Computed values

r2SCAN+SOC + Boltzmann transport with a constant mean free path gives Os₂B₃ (space group P6₃/mmc, No. 194) (r2SCAN structure) (remark: the same calculation in r2SCAN missed its lab check) an ordinary Hall effect (OHE) coefficient in a weak a-axis magnetic field at 295 K (negative for electrons) of 6.15 ×10⁻¹⁰ m³/C, an initial slope dρ_H/dB of the ordinary Hall resistivity at 295 K for B ∥ c (negative if electron-like) of -1.92 ×10⁻¹⁰ m³/C and a direction-averaged ordinary low-field Hall coefficient RH at 295 K (negative for electrons) of 3.46 ×10⁻¹⁰ m³/C.
PBEsol predicts that Σ11 (113)[11̄0] symmetric tilt grain boundary of CaF2-structured CoSi₂ with substitutional Zn on Si sites (1.07 solute atoms per nm²) (remark: not checked against measurements) has a segregation energy relative to the equivalent site in bulk CoSi₂ (negative if bound), most stable site of -0.97 eV.
scalar-relativistic ωB97M-V gives a free pair of neutral gallium and antimony atoms (lowest electronic state found, relative to the separate atoms) (remark: not checked against measurements) a two-body interaction energy at 1.3 Å separation of 43.34 eV, a two-body interaction energy at 1.4 Å separation of 27.93 eV, a two-body interaction energy at 1.5 Å separation of 17.89 eV, a two-body interaction energy at 1.6 Å separation of 11.24 eV, a two-body interaction energy at 1.8 Å separation of 3.879 eV and a two-body interaction energy at 2 Å separation of 0.751 eV.
r2SCAN gives substitutional carbon on the oxygen site (C_O) in baddeleyite-type HfO₂ (on the O site with 3 Hf neighbours at a mean 2.08 Å, net spin 1 μB at charge +3 and 0 μB at charge +2) (remark: it has rearranged away from the named sites; one charge is never the lowest (negative U); the spin is unsure; such values missed their lab check) a ΔE_rel at q = +3, initial geometry q = +2 of 1.14 eV, a Huang–Rhys factor in charge state +3, starting from the geometry of charge state +2 of 26, an effective mode energy in charge state +3, one-dimensional +3/+2 configuration coordinate of 37 meV, a ΔE_rel at q = +2, initial geometry q = +3 of 1.05 eV, a Huang–Rhys factor in charge state +2, starting from the geometry of charge state +3 of 26 and an effective mode energy in charge state +2, one-dimensional +3/+2 configuration coordinate of 35 meV.